Simulation summary

interstitial hydrogen near the interfaces of a HfO2/SiO2 bilayer dielectric on Si(110), 1.2 Å into the Si from interface 1, the upper (110) face of Si against SiO2, bonded to 1 O at charge +1, bonded to 1 Si at charge -1
functional: hybrid DFT (HSE06)
remark: one site in one model; its depth differs with its charge; this method missed its lab check
trap energy E_T − E_V for the +1/-1 transition, referenced to the Si valence band: 0.85 eV
(+1/-1) charge transition level below the CBM of Si: 0.28 eV
+1/-1 trap level above the valence band edge of amorphous SiO2: 4.39 eV
energy from the +1/-1 transition level up to the amorphous SiO2 CBM: 3.08 eV
+1/-1 trap level above the valence band edge of amorphous HfO2: 3.70 eV
energy from the +1/-1 transition level up to the amorphous HfO2 CBM: 1.85 eV

the aqueous equilibrium [MoO4]²⁻ + H3PO4 ⇌ [MoO3(HPO4)]²⁻ + H2O, ligand, in any protonation state: phosphate
functional: ωB97M-V/SMD//B3LYP-D4 with 12 explicit outer waters
remark: not checked against measurements, and ωB97M-V/SMD's mean absolute error on binding constants is 2.5 log units
log10(K_eq) at T = 25 °C: 3.4
standard reaction Gibbs energy at 25 °C: -19.6 kJ mol⁻¹

reaction HCOOH* + F* → HCOO* + HF* on the Pt(111) surface
functional: r2SCAN+rVV10//rev-vdW-DF2
remark: not checked against measurements
reaction energy for separately adsorbed reactants and products: -0.60 eV

Si3N4-on-silicon system with (001) substrate orientation, Si atom (bonded to 1 N at 1.78 Å and 2 Si at 2.29 to 2.40 Å; 2.8 Å from the defect's centre; 1.2 Å into the Si from the interface) at an N vacancy with added 2 F (charge 0; spin moment 1 μB; at the interface) in a stack
functional: hybrid DFT (HSE06)
remark: one small model of the interface
q_IAO(Si) in the ground state: 0.39 e

SiF4* dissociation into SiF3* and F* on Si-terminated TaSi2(10-12) with 3.9 preadsorbed Cl atoms per nm², supercell area of 1.53 nm²
functional: harmonic transition-state theory on RPBE//rev-vdW-DF2
log10(k_f/s⁻¹) at 200 °C: 2.2
log10(k_f/s⁻¹) at 300 °C: 3.8
log10(k_f/s⁻¹) at 400 °C: 5.0
log10 of the backward rate constant in site⁻¹ s⁻¹ at 300 °C and unit coverages: 4.4
decadic logarithm of the reactive sticking coefficient at 300 °C in the absence of blocking by the layer: -12.1

Ta4N3 (No. 139), gallium-for-tantalum substitution (GaTa), vacancy-ordered rock-salt structure, lowest-energy inequivalent site
functional: DFT (r2SCAN)
remark: not checked against measurements; the ideal crystal is unstable in this method
solution energy of Ga relative to bulk Ga and bulk Ta: 2.22 eV

a single W adatom on Cu(110) under 1.5% of biaxial compression
functional: transition-state theory on r2SCAN+rVV10
remark: not checked against measurements; the adatom is metastable, as it's lower once it enters or rearranges the surface; the adatom is partly embedded, or the surface buckles under it; the prefactor is assumed, and may be tenfold off
single-path hopping rate in the most favourable direction at 25 °C: 5e+08 s⁻¹
single-path hopping rate in the most favourable direction at 100 °C: 3.3e+09 s⁻¹
single-path hopping rate in the most favourable direction at 250 °C: 2.8e+10 s⁻¹
single-path hopping rate in the most favourable direction at 400 °C: 9.3e+10 s⁻¹

the gas-phase ligand exchange NbI5 + SiH2Cl2 → NbHI4 + SiHCl2I
functional: ωB97X-D3(BJ)
length of the first reactant's niobium–iodine bond undergoing reaction: 2.60 Å
Mayer bond index for the Nb-I bond that reacts in the first reactant: 1.27
Hirshfeld partial charge on the Nb atom of the first reactant: 0.46 e
d(Si–H) of the reacting bond in the second reactant: 1.47 Å
MBO(Si–H) for the reacting bond in the second reactant: 0.94
q_Hirshfeld(Si) in reactant 2: 0.35 e